Simulation summary

When monoclinic C3Sc2Y4Zn3 in C2/c, no. 15 is calculated with r²SCAN, the per-atom electron population of the occupied Y(4d) states is 2.1, the per-atom electron population of the occupied Sc(3d) states is 1.8, the per-atom electron population of the occupied Zn(3d) states is 10, the barycentre of the filled part of the Zn 3d band referenced to the Fermi energy is -7.22 eV, the per-atom electron population of the occupied C(2p) states is 3.4 and the barycentre of the filled part of the C 2p band referenced to the Fermi energy is -2.06 eV.
When NbOCl2 in C2/m is calculated with r²SCAN+rVV10, the conduction-band effective mass is 0.94 m_e.
We ran r²SCAN on tetragonal OsPt3Si4Th2 in P-4m2, no. 115 and found that its cell volume per atom is 18 Å³/atom.
We ran r²SCAN+rVV10 on MnTeS in P3m1 and found that its ε′(633 nm) is 6.2 and its dielectric loss factor ε″ at 633 nm wavelength is 16.
When tetragonal Mn2Ni9Zr in P4/mmm, no. 123 is calculated with r²SCAN, the partial DOS of Zr 4d states at E_F per eV and Zr atom is 0.35, the partial DOS of Mn 3d states at E_F per eV and Mn atom is 0.25 and the partial DOS of Ni 3d states at E_F per eV and Ni atom is 0.49.
When Nb6Mo2Ga in P-3m1 is calculated with r²SCAN, the interband contribution to ε_2 at 3 eV is 23 and the interband contribution to ε_2 at 5 eV is 14.
We ran r²SCAN on LaPt2Au3 in Imm2 and found that its ε′(633 nm) is 1.9 and its dielectric loss factor ε″ at 633 nm wavelength is 24.
We ran r²SCAN on cubic B6Co21MnMo in F-43m, no. 216 and found that its principal EFG component V_zz at the Mo site is 0.00 ×10²¹ V/m², its principal EFG component V_zz at the Mn site is 0.00 ×10²¹ V/m², its principal EFG component V_zz at the B site is 0.34 ×10²¹ V/m², its electric field gradient asymmetry η at the boron nucleus is 0.13, its absolute value of eQV_zz/h at the boron nucleus is 0.338 MHz and its highest zero-field quadrupole resonance frequency of the B nuclei is 0.169 MHz.
We ran r²SCAN on MgNi2In in P4/mmm and found that its L* (CIELAB colour) is 72, its redness (a*) is 1, its b* coordinate in CIELAB colour space is 10 and its chroma C* is 10.
When tetragonal SnTeY2 in P4/mmm, no. 123 is calculated with r²SCAN+rVV10, the per-atom electron population of the occupied Y(4d) states is 2.0, the barycentre of the filled part of the Y 4d band referenced to the Fermi energy is -2.52 eV, the per-atom electron population of the occupied Sn(5s) states is 1.4, the barycentre of the filled part of the Sn 5s band referenced to the Fermi energy is -7.11 eV, the per-atom electron population of the occupied Sn(5p) states is 3.2 and the barycentre of the filled part of the Sn 5p band referenced to the Fermi energy is -1.47 eV.
When cubic SeI2 (selenium(II) iodide) in Fd-3m, no. 227 is calculated with HSE, the computed energy gap is 0.5 eV.
We ran HSE on rhombohedral As2K2Rb2Zn in R-3m, no. 166 and found that its computed direct band gap is 1.51 eV and its computed band gap with SOC is 1.37 eV.
When trigonal Cr2O6U in P-31m, no. 162 is calculated with r²SCAN+U, the magnetization M is 0.0 Bohr magnetons per atom.
When monoclinic Ba3Si2Zn4 in C2/m, no. 12 is calculated with r²SCAN, the ΔE_f is -0.4 eV/atom.
We ran HSE on tetragonal F5Fr2Ga in P4/mmm, no. 123 and found that its computed direct band gap is 7.37 eV, its computed band gap with SOC is 6.87 eV and its computed direct gap E_g,dir with spin-orbit coupling included is 6.87 eV.
When MgMnIn2Br6 in P-1 is calculated with r²SCAN+U+rVV10, the magnetization M is 0.0 Bohr magnetons per atom.